Simulation summary

crystal; space group; theory; cell volume per atom [A^3/atom]
SnCdBaAs; P4/nmm, tetragonal; r²SCAN; 30.1